DFT results

## Zr2Se3 [C2/m], (10-1) surface
r2SCAN+rVV10 results
surface formation energy: 0.7 J/m^2

## Mg3Rh3Sn [R-3m]
r2SCAN results
ρ: 6.98 g/cm³
decomposition energy (negative if stable): 7 meV per atom
E_coh per atom: 4.10 eV atom⁻¹
D(E_F): 0.15 per eV per atom

## PbSiTeO6 [P312, trigonal], temperature: 300, mass of: Pb, mass: 87.6
Boltzmann equation in r2SCAN, with Pb's mass set to 87.6 results
Tr(κ_ph)/3 at T = 300 K from the phonon Boltzmann equation at the r2SCAN level, with one atomic species assigned a different mass: 6.98 W/m·K
largest eigenvalue of κ_lat (r2SCAN, phonon BTE, T = 300 K, one element's mass altered): 8.61 W/m·K
smallest principal component of the lattice thermal conductivity tensor at 300 K from the Boltzmann transport equation with r²SCAN and a modified mass for one element: 3.73 W/m·K
κ_L,max/κ_L,min at 300 K (r²SCAN, BTE, mass of one element modified): 2.31
isotopically pure average lattice thermal conductivity at 300 K (r2SCAN, BTE, one element's mass changed): 7.03 W/m·K
average phonon linewidth-to-frequency ratio at 300 K from the r2SCAN Boltzmann transport equation with the mass of one element modified: 1.25 %

## YbIn3 [Pm-3m, cubic], (1 1 1) surface plane
r2SCAN results
surface formation energy: 0.8 J/m^2